Simulation summary

r²SCAN gives TiCu3Al [P21/m] a bulk modulus of 137 GPa.